{"compound": "tetragonal Hf4NbN4", "space_group": "I4/m, tetragonal", "system": "at 20 gigapascals", "method": "GGA-PBEsol", "average DOS within approximately ±0.2 eV of the Fermi level [states/eV per atom]": 0.305}
{"compound": "tetragonal FeNi3", "space_group": "I4/mmm, tetragonal", "system": "in the FePd3 lattice", "lab value": "unstrained FeNi3 (Cu3Au type, Pm-3m): ordered moment 2.97 μB (for Fe, ordered, neutron diffraction); unstrained FeNi3 (Pm-3m): magnetic anisotropy constant -0.0025 MJ/m³ (K1, slowly cooled, atomically ordered)", "method": "DFT-LDA", "average DOS within approximately ±0.2 eV of the Fermi level [states/eV per atom]": 1.278, "Fermi velocity averaged over the Fermi surface [10⁵ m/s]": 2.079, "spin polarisation in the vicinity of the Fermi level [%]": -70.40, "largest local magnetic moment (spin contribution) [μ_B]": 3.046, "magnetocrystalline anisotropy energy (MAE, easy axis positive) [meV atom⁻¹]": -0.078, "magnetocrystalline anisotropy constant K (K > 0 for an easy axis) [MJ/m³]": -0.921}
{"compound": "WCo5", "space_group": "Cmmm", "method": "PBEsol+SOC", "average DOS within approximately ±0.2 eV of the Fermi level [states/eV per atom]": 1.231, "largest local magnetic moment (spin contribution) [μ_B]": 1.230, "magnitude of the largest atomic orbital magnetic moment [μ_B]": 0.069}
{"compound": "Rh", "space_group": "Fm-3m", "method": "WC", "average DOS within approximately ±0.2 eV of the Fermi level [states/eV per atom]": 1.325, "Fermi velocity averaged over the Fermi surface [10⁵ m/s]": 6.066}
{"compound": "monoclinic Sc3Zr2Co2", "space_group": "C2/m, monoclinic", "system": "at 12 gigapascals", "method": "BEEF-vdW", "average DOS within approximately ±0.2 eV of the Fermi level [states/eV per atom]": 1.036}
{"compound": "rhombohedral SnSb3", "space_group": "R-3m, rhombohedral", "system": "+1% uniaxial strain parallel to [11-20]", "method": "GGA-PBEsol", "average DOS within approximately ±0.2 eV of the Fermi level [states/eV per atom]": 0.384, "strain energy [meV atom⁻¹]": 0.498, "axial stress under uniaxial loading (tensile positive) [GPa]": 0.529}
{"compound": "MgZrPd2", "space_group": "P63/mmc", "method": "WC", "average DOS within approximately ±0.2 eV of the Fermi level [states/eV per atom]": 0.654, "total energy with respect to the Fm-3m structure [meV atom⁻¹]": 44.13}
{"compound": "trigonal CdSnS", "space_group": "P3m1, trigonal", "system": "(0001) in-plane biaxial strain of +2.4%, no out-of-plane cell relaxation", "method": "PBEsol+D3(BJ)", "average DOS within approximately ±0.2 eV of the Fermi level [states/eV per atom]": 0.318, "Fermi velocity averaged over the Fermi surface [10⁵ m/s]": 6.566}